formula & symmetry & functional & remark & formation energy [eV/atom] \\
\hline
Au6SnSb & Pmm2 & r2SCAN & doubtful: it includes the strain energy of another functional's geometry & 0.0 \\
LuYSi2O7 & C2, #5 & rSCAN & doubtful: it includes the strain energy of another functional's geometry & -3.5 \\
Ni9PtPdMn & P4mm, #99 & PBE & doubtful: it includes the strain energy of another functional's geometry & 0.0 \\
Hf2WZrN4 & P-3m1, #164 & RPBE & doubtful: it includes the strain energy of another functional's geometry & -0.8 \\
Ga5P2Bi3 & Imm2, #44 & PBE & - & -0.1 \\
GaAl3O6 & R3, #146 & WC & doubtful: it includes the strain energy of another functional's geometry & -2.8 \\
W5Sr5Si6 & Cm, #8 & r2SCAN & doubtful: it includes the strain energy of another functional's geometry & 0.2 \\
Ti2ZrHfSi8 & Cm, #8 & PET-OMAD-S (machine-learned potential) & - & -0.7 \\
Li2Au3F6 & C2/m & PBEsol & doubtful: it relaxed to a cell whose proportions differ from the given one's by over 8% & -1.3 \\
Hg2SSe & R-3m & PBEsol & - & -0.1 \\
GaBiSe2Te & R3m, #160 & PET-MAD-S 1.6+D3(BJ) (machine-learned potential) & - & -0.4 \\
Cu2SSe & P-6m2, #187 & MACE-MPA-0 (machine-learned potential) & - & -0.1 \\
GaZnNi2 & Pmm2, #25 & PBE & - & -0.3 \\
Y3GaC & Pm-3m & PET-MAD-S 1.6 (machine-learned potential) & - & -0.6 \\
HfZrW2Mo2 & Imm2 & r2SCAN & - & -0.2 \\
NiTiSi2 & Pmn21, #31 & MACE-MPA-0 (machine-learned potential) & - & -0.6 \\
TiPbO2Te & Pmm2, #25 & PBE & doubtful: it includes the strain energy of another functional's geometry & -1.5 \\
K2Ge2Br3I3 & Cm & PBEsol & - & -1.1 \\
Sc4SeTe5 & R-3m & optB88-vdW & - & -1.4 \\
IrSrBaO4 & I4mm, #107 & PBE & doubtful: it includes the strain energy of another functional's geometry & -1.9 \\
CoMn & P4/mmm, #123 & LAK & doubtful & 0.1 \\
Ge7Si5 & Cm, #8 & PET-OMat-S (machine-learned potential) & - & 0.0 \\
Rh2CeP2 & P4/nmm, #129 & revPBE & doubtful: it includes the strain energy of another functional's geometry & -1.1 \\
Ni4SnSi & P-6m2 & SevenNet-l3i5 (machine-learned potential) & - & -0.3 \\